tetragonal BaTeF in P4/nmm
functional: r²SCAN, from the optical spectrum
Drude plasma frequency: 5.08 eV